DFT results

Formula & Space group & System & Method & Result & experimental value \\
\hline
Pb2Mg3S4Se & R3m & - & r2SCAN & volume 28 Å3/atom & - \\
VPt3 & Pm-3m & +1% biaxial strain in the (001) plane & LDA (VWN) & net spin moment 0.3 Bohr magnetons per atom & unstrained VPt3 (Cu3Au type, Pm-3m): saturation moment per atom = 0.0253 μB (atomically ordered) \\